Computed values

According to r²SCAN, Cd1 Pb1 Se1 Sn2 Te3 (Pmmm) (remark: doubtful: the cell and its end members may not have kept one structure) has a mixing enthalpy with respect to Pmmm PbCdSn2Se4 and Pmmm PbCdSn2Te4 of 14.16 meV per atom.